r2SCAN+rVV10 gives rutile TiO₂ ((110) film at 0% biaxial strain, space group P42/mnm) (remark: not checked against measurements) a strain energy relative to the unstrained cell of 0.0 meV per formula unit and an in-plane stress (σ_xx + σ_yy)/2 (tensile positive) of 0.0 GPa.